Relaxed structures from a DFT study of interstitial H near the interface of SiO2 on Si(110)

They can include metastable forms and reference structures, such as a clean host or a free molecule. Learned potentials proposed many of the starting structures, and made any amorphous part.

A periodic cell (H7O73Si152, net moment 1 μB), relaxed in r2SCAN:
232
Lattice="10.8886 0 0 0 11.5491 0 -0.1241 0.8352 31.0585" pbc="T T T"
Si 1.536 4.092 0.538
Si 1.515 0.314 0.618
Si 7.94 2.155 0.627
Si 7.969 6.076 0.644
Si 2.878 6.044 0.682
Si 1.448 7.895 0.678
Si 2.737 9.864 0.711
Si 6.644 0.203 0.838
Si 2.923 2.196 0.772
Si 8.085 9.919 0.812
Si 6.683 4.127 0.853
Si 6.699 8.031 0.863
Si 9.514 2.191 2.439
Si 0.043 4.106 2.441
Si 0.026 0.29 2.497
Si 9.53 6.03 2.455
Si 0.006 7.948 2.557
Si 9.555 9.899 2.627
Si 4.082 6.031 2.702
Si 4.005 9.876 2.7
Si 5.361 0.24 2.769
Si 4.065 2.197 2.796
Si 5.413 4.11 2.79
Si 5.394 7.984 2.781
Si 1.304 0.27 4.512
Si 8.196 2.183 4.46
Si 1.298 4.113 4.483
Si 8.2 6.029 4.465
Si 1.309 7.951 4.537
Si 6.829 0.258 4.585
Si 2.648 2.193 4.626
Si 6.846 4.108 4.608
Si 2.666 6.03 4.563
Si 6.839 7.957 4.606
Si 2.647 9.885 4.586
Si 8.192 9.887 4.563
Si 9.508 2.18 6.433
Si 10.859 4.109 6.437
Si 9.506 6.034 6.437
Si -0.024 0.259 6.461
Si 5.435 0.26 6.488
Si 4.067 2.187 6.504
Si 5.443 4.106 6.502
Si 4.067 6.025 6.469
Si -0.023 7.952 6.479
Si 5.435 7.952 6.499
Si 4.066 9.882 6.478
Si 9.515 9.881 6.499
Si 1.353 0.254 8.383
Si 6.781 0.255 8.415
Si 2.71 2.182 8.42
Si 8.145 2.179 8.373
Si 1.344 4.103 8.37
Si 6.785 4.103 8.428
Si 2.713 6.024 8.397
Si 8.142 6.03 8.371
Si 1.354 7.95 8.398
Si 6.778 7.951 8.43
Si 2.716 9.877 8.412
Si 8.139 9.877 8.411
Si 4.061 2.178 10.346
Si 9.509 2.173 10.303
Si -0.02 4.101 10.3
Si 4.064 6.022 10.329
Si 9.513 6.027 10.29
Si -0.01 7.949 10.325
Si 4.065 9.871 10.35
Si 9.513 9.871 10.323
Si -0.016 11.797 10.307
Si 5.42 11.801 10.336
Si 5.428 4.1 10.353
Si 5.426 7.947 10.361
Si 8.151 2.167 12.24
Si 1.329 4.1 12.239
Si 2.699 6.019 12.245
Si 8.161 6.022 12.219
Si 8.154 9.872 12.248
Si 1.34 11.788 12.238
Si 6.789 11.791 12.246
Si 2.687 2.174 12.257
Si 6.797 4.101 12.27
Si 1.338 7.947 12.268
Si 6.796 7.944 12.285
Si 2.706 9.867 12.28
Si 9.503 6.023 14.148
Si 4.08 2.176 14.153
Si 9.517 2.154 14.162
Si -0.03 4.084 14.17
Si 5.435 4.091 14.199
Si 4.068 6.023 14.161
Si 5.427 7.939 14.217
Si -0.032 7.954 14.196
Si 4.073 9.858 14.213
Si 9.497 9.868 14.181
Si -0.009 11.787 14.166
Si 5.416 11.799 14.158
Si 2.648 6.039 16.03
Si 8.087 5.997 16.022
Si 1.436 11.812 16.03
Si 8.214 2.126 16.111
Si 2.799 2.18 16.109
Si 6.782 4.046 16.139
Si 1.387 4.066 16.055
Si 1.298 7.969 16.148
Si 8.064 9.861 16.058
Si 6.772 11.811 16.07
Si 6.711 7.933 16.2
Si 2.731 9.852 16.165
Si 9.489 5.956 17.871
Si 9.426 9.932 17.936
Si 0.075 11.688 17.902
Si 0.107 4.121 18.001
Si 3.944 6.027 17.954
Si 10.712 7.951 18.011
Si 5.469 11.799 18.023
Si 4.138 2.19 18.076
Si 5.382 4.192 18.072
Si 9.44 2.351 18.168
Si 5.283 7.926 18.156
Si 4.021 9.965 18.171
O 8.149 3.125 18.879
H 3.206 2.147 19.243
O 8.499 5.778 19.194
H 9.669 1.366 19.299
O 3.014 6.01 19.315
O 0.919 11.54 19.305
O 6.463 11.704 19.335
O 0.995 4.307 19.391
O 8.603 10.136 19.354
O 6.16 4.515 19.513
O 6.081 7.661 19.591
O 3.171 10.241 19.572
Si 7.763 4.432 19.728
Si 1.882 5.357 20.256
Si 0.268 7.936 20.311
Si 1.794 10.643 20.341
Si 7.471 10.848 20.258
O 0.98 6.566 20.836
O 1.069 9.268 20.776
H 9.82 7.993 20.933
Si 6.127 8.177 21.114
O 6.709 9.687 21.088
O 8.274 4.204 21.225
O 8.105 11.891 21.318
O 2.54 4.577 21.494
O 1.95 11.498 21.691
O 4.65 8.227 21.792
O 7.001 7.195 22.087
O 3.097 2.127 22.352
O 4.974 3.985 22.38
Si 3.377 3.708 22.537
Si 8.739 4.616 22.702
Si 7.712 0.828 22.809
O 6.629 2.018 22.803
O 9.215 6.17 22.813
Si 2.092 0.993 22.917
O 9.965 3.697 23.18
Si 8.118 7.275 23.279
O 0.717 1.692 23.412
Si 6.107 3.42 23.401
Si 4.461 8.334 23.398
O 8.429 8.87 23.443
O 9.042 1.259 23.591
O 7.395 4.383 23.596
O 7.013 11.16 23.576
O 3.218 9.279 23.762
Si 10.22 2.293 23.952
O 4.131 6.859 24.004
O 5.836 8.913 24.046
O 2.957 4.049 24.073
Si 7.24 9.709 24.203
O 2.702 11.78 24.214
O 0.798 10.087 24.599
H 0.372 9.23 24.653
Si 2.397 10.275 24.743
O 5.373 3.282 24.849
O 7.839 6.857 24.842
Si 3.92 3.799 25.362
Si 3.62 6.697 25.538
O 10.148 2.565 25.556
O 2.014 6.951 25.632
O 7.618 9.921 25.761
O 10.301 7.174 25.923
O 9.09 4.896 26.129
O 4.019 5.237 26.113
Si 8.822 6.49 26.08
H 6.722 0.712 26.293
O 3.285 2.677 26.319
O 2.874 10.038 26.28
O 4.372 7.853 26.368
Si 9.48 3.448 26.737
Si 0.822 7.033 26.719
Si 6.794 10.887 26.787
O 5.32 10.287 26.951
Si 4.08 9.288 27.059
O 8.144 2.803 27.402
O 8.142 7.045 27.433
O 1.38 1.302 27.58
Si 2.661 2.269 27.739
O 0.891 5.751 27.673
O 1.045 8.299 27.684
O 10.491 3.579 28
O 7.492 10.849 28.245
O 9.874 12.015 28.356
O 2.191 3.62 28.508
O 9.709 9.411 28.499
O 3.745 1.467 28.638
Si 0.809 4.455 28.612
O 3.87 8.911 28.624
O 7.374 4.95 28.704
Si 7.459 3.351 28.768
Si 7.417 6.549 28.784
Si 0.552 12.115 28.755
O 5.939 2.823 28.85
O 5.91 7.142 28.861
Si 0.384 9.171 28.856
O 1.131 10.609 28.926
Si 8.948 10.788 28.892
Si 4.763 7.999 29.629
Si 4.818 2.042 29.7
O 8.311 2.912 30.09
O 8.297 6.975 30.091
O 0.683 1.326 30.182
O 0.569 4.861 30.16
O 0.497 8.495 30.317
O 3.761 7.001 30.425
O 8.872 10.863 30.5
O 5.541 0.877 30.554
H 3.554 10.696 30.628
O 4.024 3.024 30.713
O 5.523 8.992 30.651
H 5.596 5.027 30.783

A periodic cell (H7O73Si152, net moment 1 μB), relaxed in r2SCAN:
232
Lattice="10.8886 0 0 0 11.5491 0 -0.1241 0.8352 31.0585" pbc="T T T"
Si 1.537 4.117 0.533
Si 1.518 0.335 0.622
Si 7.946 2.179 0.634
Si 7.982 6.1 0.644
Si 2.88 6.069 0.679
Si 1.446 7.918 0.68
Si 2.74 9.886 0.712
Si 6.647 0.229 0.843
Si 2.921 2.22 0.771
Si 8.088 9.947 0.814
Si 6.69 4.153 0.852
Si 6.712 8.054 0.868
Si 9.52 2.218 2.44
Si 0.047 4.133 2.436
Si 0.03 0.316 2.498
Si 9.538 6.057 2.455
Si 0.012 7.975 2.56
Si 9.562 9.927 2.623
Si 4.084 6.06 2.699
Si 4.01 9.902 2.699
Si 5.36 0.269 2.767
Si 4.066 2.227 2.792
Si 5.416 4.138 2.785
Si 5.399 8.011 2.779
Si 1.309 0.297 4.512
Si 8.198 2.21 4.456
Si 1.302 4.142 4.478
Si 8.202 6.056 4.462
Si 1.314 7.978 4.54
Si 6.83 0.286 4.581
Si 2.651 2.221 4.621
Si 6.848 4.135 4.604
Si 2.669 6.058 4.561
Si 6.842 7.984 4.605
Si 2.651 9.912 4.585
Si 8.193 9.914 4.556
Si 9.51 2.206 6.427
Si 10.858 4.134 6.428
Si 9.507 6.06 6.433
Si -0.026 0.282 6.457
Si 5.433 0.282 6.482
Si 4.068 2.211 6.498
Si 5.441 4.128 6.494
Si 4.069 6.049 6.467
Si -0.025 7.976 6.476
Si 5.432 7.975 6.496
Si 4.066 9.905 6.479
Si 9.516 9.906 6.494
Si 1.347 0.272 8.382
Si 6.779 0.273 8.407
Si 2.704 2.198 8.406
Si 8.14 2.196 8.361
Si 1.341 4.123 8.359
Si 6.783 4.123 8.416
Si 2.709 6.043 8.389
Si 8.136 6.05 8.361
Si 1.352 7.97 8.394
Si 6.774 7.973 8.426
Si 2.711 9.896 8.406
Si 8.137 9.895 8.4
Si 4.053 2.188 10.329
Si 9.503 2.185 10.289
Si -0.036 4.113 10.278
Si 5.411 4.11 10.33
Si 4.06 6.039 10.32
Si 9.504 6.045 10.281
Si -0.021 7.96 10.317
Si 5.411 7.964 10.349
Si 4.054 9.889 10.344
Si 9.508 9.882 10.311
Si -0.029 11.807 10.299
Si 5.41 11.81 10.318
Si 2.669 2.172 12.227
Si 8.135 2.169 12.213
Si 1.319 4.109 12.209
Si 6.779 4.103 12.242
Si 2.687 6.026 12.231
Si 8.136 6.028 12.201
Si 8.145 9.865 12.23
Si 1.317 11.794 12.238
Si 6.782 11.789 12.225
Si 1.321 7.95 12.262
Si 6.77 7.956 12.277
Si 2.685 9.871 12.271
Si 4.06 2.146 14.116
Si 9.504 2.161 14.129
Si -0.048 4.09 14.128
Si 5.392 4.074 14.147
Si 4.059 6.022 14.144
Si 9.478 6.02 14.125
Si 5.399 11.778 14.128
Si -0.044 7.93 14.191
Si 5.392 7.947 14.207
Si 9.482 9.85 14.17
Si 4.022 9.86 14.225
Si -0.049 11.775 14.165
Si 2.743 2.117 16.041
Si 1.425 4.049 15.967
Si 8.05 6.005 15.995
Si 8.051 9.859 16.043
Si 6.758 11.813 16.037
Si 8.179 2.165 16.067
Si 6.749 4.056 16.066
Si 2.703 6.004 16.055
Si 1.315 11.795 16.087
Si 1.273 7.904 16.163
Si 6.679 7.942 16.19
Si 2.64 9.835 16.164
Si 9.479 5.86 17.81
Si 0.147 4.122 17.878
Si 9.428 9.909 17.912
Si 5.376 11.753 17.919
Si 4.06 2.139 17.991
Si 9.617 2.236 17.969
Si 5.43 4.038 18.022
Si 4.024 5.937 18.001
Si 10.658 7.894 18.022
Si -0.034 11.754 18.017
Si 5.269 7.906 18.149
Si 3.946 9.921 18.146
O 8.587 5.355 19.132
H 3.168 2.118 19.191
O 8.62 2.546 19.328
O 0.97 4.298 19.32
O 3.072 5.918 19.349
O 8.555 10.11 19.344
O 6.368 11.679 19.277
O 6.377 3.954 19.401
O 0.829 11.565 19.417
O 6.113 7.712 19.594
O 3.116 10.248 19.558
Si 7.949 4.012 19.745
Si 7.361 10.788 20.133
Si 1.869 5.305 20.221
Si 0.264 7.902 20.303
Si 1.757 10.631 20.365
H 8.27 1.31 20.533
O 0.998 6.534 20.811
O 1.046 9.243 20.792
H 9.826 7.944 20.952
Si 6.112 8.196 21.121
O 6.701 9.731 21.131
O 8.017 12.084 21.136
O 8.261 4.042 21.314
O 2.469 4.49 21.475
O 1.962 11.464 21.734
O 4.636 8.266 21.79
O 6.976 7.222 22.102
O 3.148 2.098 22.384
O 4.951 4.03 22.375
Si 3.355 3.697 22.532
Si 8.743 4.608 22.733
Si 7.699 0.928 22.802
O 6.587 2.058 22.816
O 9.189 6.167 22.757
Si 2.118 0.98 22.935
O 10.009 3.765 23.249
Si 8.12 7.277 23.269
O 9.092 1.329 23.43
O 0.749 1.719 23.414
Si 6.074 3.485 23.412
Si 4.46 8.368 23.4
O 8.451 8.868 23.425
O 7.111 11.148 23.395
O 7.391 4.398 23.628
O 3.215 9.297 23.781
Si 10.263 2.332 23.954
O 4.156 6.888 24.004
O 5.842 8.984 24.014
O 2.932 4.06 24.063
Si 7.269 9.733 24.153
O 2.7 11.786 24.253
O 0.791 10.096 24.618
H 0.364 9.241 24.709
O 5.346 3.315 24.849
O 7.857 6.861 24.829
Si 2.389 10.281 24.773
Si 3.884 3.821 25.363
Si 3.621 6.728 25.535
O 10.099 2.521 25.554
O 2.02 7.002 25.621
O 7.636 10.041 25.686
O 10.309 7.176 25.907
O 9.101 4.892 26.11
O 3.991 5.259 26.103
Si 8.834 6.489 26.079
H 6.669 0.772 26.257
O 3.266 2.688 26.308
O 2.869 10.04 26.303
O 4.39 7.873 26.36
Si 9.474 3.446 26.742
Si 0.827 7.045 26.716
Si 6.786 10.948 26.753
O 5.335 10.298 26.903
Si 4.096 9.303 27.065
O 8.138 2.813 27.405
O 8.149 7.054 27.42
O 1.387 1.306 27.575
O 0.911 5.742 27.635
Si 2.664 2.275 27.742
O 1.025 8.301 27.695
O 10.505 3.584 27.981
O 7.5 10.905 28.194
O 9.881 12.041 28.343
O 2.197 3.628 28.504
O 9.695 9.439 28.486
O 3.763 1.478 28.623
Si 0.818 4.466 28.605
O 3.896 8.937 28.624
O 7.388 4.969 28.683
O 5.934 2.853 28.842
Si 7.456 3.371 28.775
Si 7.426 6.567 28.783
O 5.918 7.161 28.849
Si 0.556 12.128 28.756
Si 0.365 9.186 28.863
O 1.125 10.617 28.914
Si 8.943 10.823 28.878
Si 4.781 8.017 29.636
Si 4.821 2.063 29.701
O 8.312 2.933 30.089
O 0.574 4.889 30.141
O 8.306 6.996 30.083
O 0.691 1.342 30.177
O 0.475 8.521 30.324
O 3.769 7.025 30.419
O 5.556 0.902 30.546
O 8.845 10.898 30.478
O 5.546 9.013 30.643
H 3.551 10.72 30.622
O 4.017 3.043 30.7
H 5.614 5.048 30.771

A periodic cell (H7O73Si152, charge -1), relaxed in r2SCAN:
232
Lattice="10.8886 0 0 0 11.5491 0 -0.1241 0.8352 31.0585" pbc="T T T"
Si 1.519 4.077 0.51
Si 1.507 0.298 0.596
Si 7.931 2.135 0.609
Si 7.964 6.061 0.615
Si 1.438 7.879 0.643
Si 2.909 2.184 0.747
Si 2.864 6.023 0.669
Si 2.728 9.848 0.685
Si 6.628 0.188 0.816
Si 6.677 4.111 0.827
Si 6.692 8.014 0.839
Si 8.073 9.907 0.788
Si 9.504 2.177 2.416
Si 0.031 4.093 2.413
Si 9.521 6.019 2.427
Si 0.017 0.276 2.474
Si -0.003 7.937 2.522
Si 9.543 9.887 2.603
Si 5.348 0.23 2.746
Si 4.071 6.02 2.684
Si 3.995 9.863 2.674
Si 4.053 2.188 2.77
Si 5.405 4.099 2.762
Si 5.386 7.973 2.757
Si 8.187 2.174 4.434
Si 8.191 6.02 4.438
Si 1.295 0.26 4.49
Si 1.288 4.105 4.455
Si 2.655 6.022 4.542
Si 1.298 7.943 4.503
Si 8.183 9.879 4.539
Si 6.817 0.249 4.56
Si 2.638 2.185 4.6
Si 6.837 4.099 4.58
Si 6.829 7.949 4.582
Si 2.639 9.875 4.561
Si 10.857 0.253 6.44
Si 9.499 2.174 6.404
Si 10.851 4.105 6.409
Si 4.057 6.02 6.446
Si 9.496 6.029 6.41
Si 10.857 7.947 6.443
Si 5.425 0.255 6.463
Si 4.056 2.181 6.477
Si 5.434 4.101 6.473
Si 5.426 7.947 6.476
Si 4.055 9.876 6.454
Si 9.506 9.875 6.474
Si 8.137 2.176 8.34
Si 1.335 4.103 8.341
Si 8.132 6.029 8.345
Si 1.343 0.251 8.365
Si 6.773 0.252 8.389
Si 2.7 2.179 8.393
Si 6.776 4.101 8.396
Si 2.705 6.025 8.373
Si 1.343 7.948 8.358
Si 6.769 7.951 8.407
Si 2.706 9.874 8.388
Si 8.133 9.875 8.386
Si 4.053 2.177 10.318
Si 9.502 2.174 10.265
Si -0.029 4.105 10.268
Si 5.417 4.102 10.319
Si 4.057 6.027 10.305
Si 9.5 6.032 10.266
Si -0.014 7.949 10.283
Si 5.418 7.953 10.338
Si 4.054 9.875 10.328
Si 9.508 9.869 10.297
Si -0.024 11.797 10.293
Si 5.414 11.8 10.312
Si 2.678 2.175 12.227
Si 8.139 2.172 12.193
Si 1.329 4.111 12.201
Si 6.784 4.105 12.233
Si 2.696 6.034 12.222
Si 8.145 6.032 12.199
Si 1.329 7.955 12.222
Si 8.156 9.873 12.226
Si 1.327 11.792 12.233
Si 6.784 11.787 12.224
Si 6.782 7.961 12.267
Si 2.696 9.875 12.259
Si 4.071 2.161 14.12
Si 9.521 2.172 14.095
Si -0.03 4.107 14.124
Si 4.072 6.048 14.14
Si 9.5 6.047 14.117
Si 5.418 11.795 14.145
Si 5.41 4.095 14.152
Si -0.008 7.955 14.161
Si 5.412 7.971 14.203
Si 4.027 9.877 14.22
Si 9.499 9.86 14.159
Si -0.027 11.79 14.166
Si 8.217 2.179 16.032
Si 1.451 4.092 15.96
Si 8.093 6.038 16.001
Si 2.687 6.067 16.028
Si 6.8 11.825 16.048
Si 2.755 2.144 16.052
Si 6.793 4.082 16.056
Si 8.097 9.872 16.057
Si 1.321 11.818 16.112
Si 1.229 7.941 16.164
Si 6.709 7.964 16.18
Si 2.639 9.848 16.161
Si 9.521 5.966 17.834
Si 9.653 2.303 17.937
Si 0.165 4.193 17.865
Si 4.111 2.162 17.987
Si 5.439 4.097 18.003
Si 4.003 5.973 17.974
Si 9.437 9.894 17.965
Si 5.443 11.775 17.97
Si 5.277 7.918 18.141
Si 10.75 7.938 18.141
Si 3.981 9.95 18.133
Si -0.052 11.768 18.055
O 8.584 2.732 19.129
O 8.573 5.487 19.114
H 3.207 2.157 19.176
O 0.992 4.343 19.298
O 3.087 5.938 19.336
O 8.501 10.108 19.317
O 6.377 11.696 19.326
O 6.356 4.1 19.385
O 0.839 11.517 19.421
O 3.162 10.299 19.53
O 6.092 7.658 19.572
Si 7.946 4.115 19.694
Si 1.881 5.343 20.233
Si 7.406 10.842 20.23
Si 1.789 10.59 20.366
Si 0.116 7.912 20.581
O 1.195 9.178 20.821
O 1.035 6.535 20.88
Si 6.117 8.17 21.098
O 6.656 9.695 21.096
O 8.271 4.097 21.258
O 8.05 11.898 21.276
O 2.509 4.458 21.431
O 1.994 11.455 21.721
O 4.636 8.2 21.774
O 6.989 7.191 22.073
H 10.155 10.194 22.258
O 3.136 2.084 22.412
O 4.965 3.987 22.364
Si 3.369 3.683 22.515
H 10.329 10.878 22.493
Si 8.74 4.576 22.705
Si 7.686 0.822 22.774
O 6.583 1.991 22.794
O 9.199 6.131 22.79
Si 2.108 0.957 22.932
O 9.994 3.702 23.208
Si 8.123 7.258 23.243
O 0.71 1.645 23.402
Si 6.092 3.405 23.383
Si 4.45 8.318 23.376
O 8.417 8.851 23.445
O 9.025 1.277 23.537
O 7.397 4.337 23.604
O 7.032 11.15 23.572
O 3.211 9.262 23.757
Si 10.221 2.276 23.935
O 2.943 4.063 24.046
O 4.137 6.844 23.993
O 5.814 8.916 24.032
H 0.326 9.727 23.967
Si 7.227 9.691 24.191
O 2.664 11.736 24.25
O 5.351 3.267 24.83
O 7.822 6.827 24.806
O 0.808 9.857 24.789
Si 2.383 10.221 24.764
Si 3.9 3.793 25.333
O 10.136 2.518 25.547
Si 3.613 6.678 25.52
O 2.012 6.927 25.605
O 7.59 9.903 25.756
O 10.275 7.118 25.898
Si 8.798 6.453 26.043
O 9.048 4.854 26.103
O 4.012 5.219 26.101
O 3.258 2.668 26.285
O 2.873 10.021 26.299
H 6.665 12.236 26.276
O 4.365 7.827 26.363
Si 9.466 3.418 26.714
Si 0.804 7.028 26.667
Si 6.769 10.867 26.78
O 5.314 10.245 26.997
Si 4.068 9.252 27.067
O 8.139 2.765 27.392
O 8.116 7.013 27.399
O 1.372 1.287 27.559
O 0.889 5.749 27.641
Si 2.647 2.262 27.709
O 1.023 8.284 27.651
O 10.48 3.574 27.973
O 7.486 10.861 28.232
O 9.87 12.006 28.337
O 2.177 3.609 28.484
O 9.692 9.401 28.484
O 3.737 1.461 28.607
Si 0.8 4.456 28.575
O 3.838 8.861 28.627
O 7.38 4.923 28.696
Si 0.547 12.099 28.732
O 5.934 2.809 28.836
Si 7.458 3.324 28.752
Si 7.41 6.523 28.757
O 5.898 7.106 28.85
Si 0.37 9.154 28.821
O 1.12 10.591 28.903
Si 8.941 10.783 28.873
Si 4.753 7.96 29.619
Si 4.805 2.03 29.676
O 8.306 2.882 30.075
O 0.56 4.856 30.128
O 8.29 6.962 30.062
O 0.679 1.309 30.16
O 0.49 8.477 30.284
O 3.766 6.958 30.426
O 5.523 0.863 30.534
O 8.867 10.86 30.482
O 5.513 8.967 30.629
H 3.544 10.686 30.601
O 4.01 3.013 30.688
H 5.593 5.004 30.755

A periodic cell (H7O73Si152, charge -1), relaxed in r2SCAN:
232
Lattice="10.8886 0 0 0 11.5491 0 -0.1241 0.8352 31.0585" pbc="T T T"
Si 1.534 4.13 0.528
Si 1.504 0.337 0.616
Si 7.924 2.17 0.63
Si 2.872 6.079 0.679
Si 7.96 6.095 0.652
Si 1.428 7.92 0.672
Si 2.722 9.886 0.705
Si 6.622 0.223 0.839
Si 2.909 2.223 0.758
Si 8.064 9.943 0.792
Si 6.672 4.146 0.853
Si 6.691 8.05 0.871
Si 9.505 2.212 2.433
Si 0.037 4.127 2.43
Si 0.019 0.312 2.496
Si 9.524 6.05 2.454
Si -0.003 7.97 2.556
Si 9.546 9.922 2.603
Si 4.074 6.057 2.698
Si 3.992 9.895 2.694
Si 5.341 0.264 2.767
Si 4.046 2.221 2.787
Si 5.399 4.131 2.785
Si 5.385 8.008 2.785
Si 1.295 0.288 4.51
Si 8.188 2.203 4.45
Si 1.289 4.133 4.473
Si 8.191 6.047 4.456
Si 1.3 7.971 4.533
Si 8.186 9.909 4.543
Si 6.819 0.278 4.574
Si 2.638 2.213 4.62
Si 6.836 4.127 4.599
Si 2.656 6.05 4.556
Si 6.834 7.978 4.602
Si 2.639 9.904 4.582
Si 9.501 2.197 6.42
Si 10.852 4.127 6.425
Si 9.498 6.051 6.424
Si 5.429 0.278 6.48
Si 10.858 0.276 6.457
Si 4.06 2.204 6.493
Si 5.436 4.123 6.491
Si 4.061 6.043 6.458
Si 5.429 7.971 6.493
Si 10.858 7.97 6.471
Si 4.059 9.9 6.471
Si 9.508 9.899 6.481
Si 1.347 0.269 8.38
Si 6.776 0.269 8.405
Si 2.706 2.196 8.409
Si 8.14 2.194 8.356
Si 1.34 4.119 8.354
Si 6.78 4.118 8.413
Si 2.709 6.041 8.384
Si 8.134 6.047 8.352
Si 1.349 7.966 8.387
Si 6.772 7.969 8.423
Si 2.711 9.893 8.407
Si 8.136 9.892 8.393
Si 4.059 2.188 10.333
Si 9.506 2.186 10.28
Si -0.024 4.116 10.278
Si 5.422 4.113 10.335
Si 4.063 6.038 10.314
Si 9.505 6.043 10.266
Si -0.012 7.963 10.314
Si 4.06 9.888 10.345
Si 9.512 9.884 10.301
Si -0.018 11.81 10.306
Si 5.421 11.812 10.329
Si 5.422 7.965 10.354
Si 2.686 2.181 12.242
Si 8.148 2.177 12.21
Si 1.334 4.113 12.209
Si 6.791 4.107 12.248
Si 2.703 6.036 12.23
Si 8.148 6.039 12.188
Si 8.161 9.881 12.225
Si 1.332 11.802 12.245
Si 6.791 11.796 12.241
Si 1.344 7.963 12.254
Si 6.787 7.969 12.281
Si 2.704 9.887 12.278
Si 4.068 2.158 14.143
Si 9.518 2.169 14.121
Si -0.022 4.096 14.131
Si 4.09 6.044 14.133
Si 9.514 6.041 14.09
Si 5.416 4.087 14.167
Si -0.009 7.959 14.188
Si 5.419 7.976 14.221
Si 4.04 9.888 14.236
Si 9.507 9.871 14.152
Si -0.015 11.796 14.179
Si 5.426 11.802 14.163
Si 8.08 6.035 15.933
Si 1.461 4.071 15.966
Si 2.715 6.03 16.018
Si 8.09 9.882 16.026
Si 2.774 2.126 16.095
Si 8.206 2.176 16.058
Si 6.788 4.078 16.075
Si 1.307 11.817 16.143
Si 6.783 11.824 16.081
Si 1.323 7.943 16.151
Si 6.716 7.966 16.2
Si 2.686 9.879 16.202
Si 9.51 5.928 17.741
Si 0.166 4.167 17.863
Si 9.412 9.899 17.936
Si 4.142 2.136 18.038
Si 9.612 2.319 17.979
Si 5.452 4.085 18.039
Si 4.015 5.949 17.96
Si 10.708 7.931 17.989
Si 5.492 11.748 18.061
Si 10.802 11.792 18.088
Si 5.292 7.88 18.182
Si 4.005 9.934 18.207
O 8.484 5.548 18.968
H 3.226 2.16 19.218
O 8.585 2.813 19.167
O 0.988 4.318 19.296
O 3.062 5.934 19.297
O 8.441 9.873 19.256
O 6.345 4.124 19.428
O 0.86 11.582 19.414
O 6.492 11.659 19.354
O 6.053 7.511 19.608
O 3.109 10.238 19.567
Si 7.941 4.207 19.707
Si 1.891 5.311 20.216
Si 0.254 7.892 20.295
Si 7.473 10.714 20.263
Si 1.75 10.631 20.386
O 1.016 6.542 20.79
O 1.018 9.242 20.767
H 9.805 7.891 20.913
O 6.6 9.593 21.032
Si 6.091 8.073 21.129
O 8.369 4.421 21.206
O 8.29 11.624 21.259
O 2.503 4.503 21.451
O 4.604 8.128 21.789
O 1.95 11.428 21.76
H 8.416 2.184 21.887
O 6.981 7.129 22.117
O 3.052 2.094 22.365
O 4.934 3.951 22.385
Si 3.345 3.673 22.534
Si 7.869 1.011 22.641
Si 8.74 4.56 22.752
Si 2.066 0.964 22.962
O 6.431 1.863 22.966
O 9.205 6.123 22.952
O 9.955 3.647 23.263
Si 8.086 7.237 23.324
O 7.134 11.187 23.35
Si 6.054 3.333 23.419
Si 4.477 8.342 23.394
O 8.442 8.818 23.424
O 0.695 1.649 23.452
O 7.36 4.291 23.562
O 3.214 9.266 23.763
O 9.03 1.139 23.854
Si 10.188 2.224 24.03
O 4.159 6.877 24.041
O 5.85 8.979 23.964
O 2.904 4.061 24.056
Si 7.277 9.804 24.058
O 2.699 11.767 24.26
H 0.392 9.202 24.411
O 0.795 10.043 24.629
Si 2.393 10.253 24.75
O 5.323 3.361 24.888
O 7.762 6.852 24.892
Si 3.858 3.836 25.356
O 10.228 2.593 25.633
Si 3.596 6.73 25.551
O 1.994 7.038 25.613
O 7.601 9.998 25.648
O 10.27 7.178 25.926
O 3.909 5.259 26.14
Si 8.791 6.495 26.088
H 6.644 0.769 26.214
O 9.062 4.904 26.16
O 3.224 2.707 26.315
O 2.858 10.027 26.295
O 4.37 7.852 26.408
Si 0.8 7.061 26.699
Si 6.777 10.939 26.675
Si 9.488 3.464 26.76
O 5.323 10.3 26.918
Si 4.089 9.307 27.055
O 8.146 2.811 27.42
O 8.147 7.06 27.461
O 1.366 1.312 27.601
O 0.92 5.753 27.624
Si 2.637 2.292 27.739
O 1.007 8.294 27.716
O 10.457 3.628 28.059
O 7.481 10.909 28.145
O 9.859 12.044 28.352
O 2.17 3.626 28.544
O 9.672 9.437 28.495
O 3.735 1.493 28.633
Si 0.806 4.495 28.606
O 3.883 8.957 28.634
O 7.369 4.964 28.743
Si 7.46 3.365 28.772
Si 7.418 6.564 28.798
Si 8.905 10.823 28.84
Si 0.529 12.128 28.762
O 5.938 2.843 28.864
O 5.912 7.16 28.89
Si 0.341 9.188 28.86
O 1.099 10.62 28.945
Si 4.761 8.03 29.629
Si 4.808 2.061 29.692
O 8.303 2.92 30.104
O 8.297 6.995 30.11
O 0.65 1.335 30.197
O 0.579 4.944 30.151
O 0.446 8.525 30.335
O 3.752 7.034 30.425
O 8.792 10.897 30.453
O 5.521 0.893 30.558
H 3.54 10.717 30.623
O 4.022 3.043 30.717
O 5.511 9.015 30.669
H 5.581 5.052 30.789
